When Ti4CSb2N (P-3m1) is calculated with DFT (PBEsol), the bulk elastic modulus is 155 GPa.

When Ba4P2ClBr (P2/m) is calculated with DFT (r2SCAN), the static dielectric constant is 14.1.

When ordered Si0.5Ge0.125Sn0.375 (Pmm2) (at 0.5 gigapascals) is calculated with DFT (r2SCAN), the lattice constant a is 4.160 Å, the b is 8.230 Å, the unit-cell parameter c is 5.915 Å, the D_calc is 4.437 g/cm3, the mean nearest-neighbour (NN) spacing is 2.483 Å and the d_min(Ge–first shell) is 2.461 Å.

When ordered ScTe0.5S0.5 (R3m) (-1% equibiaxial strain in (11-20)) is calculated with DFT (r2SCAN), the frequency of the lowest Γ-point optical mode (negative values denote imaginary frequencies) is 144.3 1/cm.

We ran optB88-vdW on the Ag-Al compound AgAl3 (Pmmm) (remark: doubtful) and found that its avg. Fermi velocity vF is 11.75 10⁵ m/s.

When cristobalite-type PNO (I2_12_12_1) (ε_biax = +2% in the (010) plane, all other strains zero) is calculated with PET-MAD-S 1.6 (machine-learned potential) (remark: without LO-TO splitting), the ω_max(Γ) is 1262 1/cm.

When ScMg3 (P63/mmc) is calculated with DFT (r2SCAN), the phonon-limited in-plane resistivity ρab at room temperature is 19.78 μΩ cm, the phonon-limited electrical resistivity ρc at room temperature is 20.90 μΩ cm, the λ is 0.308 and the mean free path le of conduction electrons at room temperature is 6.750 nm.

When sodium thallium selenide (NaTlSe2) (R-3m) is calculated with DFT (PBEsol), the frequency of the lowest Γ-point optical mode (negative values denote imaginary frequencies) is 52.16 1/cm.

When the Ti-Co-Ag compound Ti4CoAg (P4/mmm) is calculated with SevenNet-l3i5 (machine-learned potential), the heat of formation is -0.23 eV atom⁻¹.

We ran DFT (PBEsol) on barium calcium nickel silicide (BaCaNi2Si2) (P4mm) and found that its atomic volume is 21.9 Å^3/atom.

When Tl2AgRhH6 (P-3m1) is calculated with DFT (PBEsol), the heat of formation is 0.05 eV atom⁻¹.

We ran DFT (r2SCAN) on hafnium oxide (Hf2O) (P-3m1) (remark: without LO-TO splitting) and found that its ω_max(Γ) is 420 1/cm.

When calcium silver titanium sulfide (CaAg2TiS4) (I-4) is calculated with DFT (r2SCAN), the electron effective mass m* is 1.06 m0.

When cesium potassium thallium fluoride (CsK2TlF4) (Cm) is calculated with DFT (PBEsol), the heat of formation is -2.40 eV atom⁻¹.

When calcium hexafluorosilicate (Fm-3m) is calculated with hybrid DFT (HSE06), the atomic volume is 15.4 Å^3/atom.

We ran r2SCAN+D3(BJ)-ATM on zinc hafnium oxide (Zn2HfO4) (C2/m) and found that its atomic volume is 12.6 Å^3/atom.

When Al2Tl2SSe3 (P3m1) (-1% biaxial strain in the (0001) plane) is calculated with DFT (PBEsol) (remark: without LO-TO splitting), the ω_max(Γ) is 391 1/cm.

When Pb3Ge2SeTe4 (R3m) is calculated with DFT (PBEsol) (remark: without LO-TO splitting), the ω_max(Γ) is 153 1/cm.

When Y2CuZnSb2O2 (P-4m2) is calculated with hybrid DFT (HSE06), the frequency of the lowest Γ-point optical mode (negative values denote imaginary frequencies) is 54.77 1/cm.

When TaRb2SBr5 (I4mm) is calculated with DFT (PBEsol), the atomic volume is 31.3 Å^3/atom.

We ran hybrid DFT (HSE06) on ordered Hg0.5Zn0.5S (I-42d) (at 4.5 gigapascals) and found that its lattice constant a is 5.584 Å, its unit-cell parameter c is 10.99 Å, its D_calc is 6.401 g/cm3, its mean nearest-neighbour (NN) spacing is 2.358 Å and its average of the 4 shortest interatomic distances from the S site is 2.409 Å.

When the Ca-Sc-Ag compound Ca2ScAg3 (P4/mmm) is calculated with DFT (r2SCAN), the phonon-limited in-plane resistivity ρab at room temperature is 14.45 μΩ cm, the phonon-limited electrical resistivity ρc at room temperature is 22.26 μΩ cm, the λ is 0.322 and the mean free path le of conduction electrons at room temperature is 7.688 nm.

We ran hybrid DFT (HSE06) on 21R-silicon carbide (R3m) (uniaxial [1-100] strain of +2.4%) and found that its theoretical VBM–CBM gap is 2.56 eV. As measured, unstrained SiC (21R, R3m) has a band gap of 2.86 eV (4.2 K, indirect, exciton gap (exciton binding energy not added)).

We ran DFT (PBEsol) on beryllium gold bromide (BeAu2Br4) (I-42m) and found that its reciprocal of the direction-averaged inverse hole effective mass is 0.626 m0.

When epsilon-dititanium nitride (P4_2/mnm) is calculated with DFT (r2SCAN), the D(E) averaged from about 0.2 eV below to about 0.2 eV above EF is 0.455 states/eV per atom.

We ran DFT (r2SCAN) on the Sc-Ni-Zn compound Sc3Ni2Zn (P4/mmm) and found that its atomic volume is 16.5 Å^3/atom.

When cobalt phosphoselenide (P2_13) (lattice fixed to that of RhPSe) is calculated with vdW-DF2 (remark: without LO-TO splitting), the ω_max(Γ) is 307 1/cm.

We ran G0W0+BSE on Li6Br2ICl3 (P1) and found that its refractive index at 589 nm including excitonic effects is 1.782.

We ran PET-OMat-S (machine-learned potential) on the Nb-W-Zn compound Nb6WZn (I4/mmm) and found that its atomic volume is 17.6 Å^3/atom.

We ran BLYP on niobium nickel silicide (NbNi2Si2) (I4/mmm) and found that its D(E) averaged from about 0.2 eV below to about 0.2 eV above EF is 0.644 states/eV per atom.

We ran DFT (PBEsol) on the Ti-Cr-Ir compound TiCrIr6 (P4/mmm) and found that its magnetic moment per atom is 0.06 μB/atom.

We ran PBEsol+SOC on the Ru-Rh-Au compound RuRh3Au4 (C222) and found that its D(E) averaged from about 0.4 eV below to about 0.4 eV above EF is 1.357 states/eV per atom and its mixing enthalpy with respect to I41/amd RhAu and I41/amd RuAu is 8.611 meV atom⁻¹.